Crystal; Case; Functional; Remark; Result
amorphous InGaZnO4 of low density (5.24 g/cm³); "Zn atom (bonded to 3 O; to 4 O without the defect; 3.32 Å from the defect) at interstitial H (charge -1; as a hydroxyl; nearest metals Ga at 2.5 Å, Ga at 2.7 Å, In at 2.7 Å, Ga at 3.3 Å and Zn at 3.3 Å)"; r²SCAN; "not checked against measurements; a learned potential made the glass; metals trap two of the electrons, and in HSE06 such forms are almost never as stable as charge +1; includes a lasting rearrangement of the glass; without the cell's charged background, about 0.2 eV higher per unit of positive charge; with the core hole its sign may differ"; "ΔE_B(Zn 1s, initial state) with respect to the pristine-film Zn average 0.32 eV; Zn 1s binding energy shift in the initial-state approximation, relative to the same atom without the defect 0.46 eV"
gas-phase reaction SiH2Cl2 + H2O → SiHCl2(OH) + H2; -; transition-state theory on ωB97M-V//PBE0-D3(BJ); "not checked against measurements; the barrier from the reactants' complex may be much higher"; "log10(k′/s⁻¹), with k′ the pseudo-first-order rate constant at 100 Pa co-reactant and 200 °C -12.1; log10(k′/s⁻¹), with k′ the pseudo-first-order rate constant at 100 Pa co-reactant and 300 °C -9.5; log10(k′/s⁻¹), with k′ the pseudo-first-order rate constant at 100 Pa co-reactant and 400 °C -7.7"